Simulation summary

Compound, Symmetry, System, Theory, Result
TiNbSi4, Amm2, -, DFT (PBE), DOS within ~0.2 eV of EF 0.441 states/eV per atom
Ge2P2Te, -, "free-standing 2D crystal, in-plane εxx = εyy = -2.4%", DFT (PBEsol), DOS within ~0.2 eV of EF 0.346 states/eV per atom; strain-induced change in total energy 14.98 meV/atom; mean in-plane 2D stress (positive = tensile) -4.592 N/m
Hf3Zr2C5, R-3m, +3.6% shear strain between [0001] and [1-100], revPBE, DOS within ~0.2 eV of EF 0.140 states/eV per atom
Ag5CuSn2, Pmm2, -, WC, DOS within ~0.2 eV of EF 0.271 states/eV per atom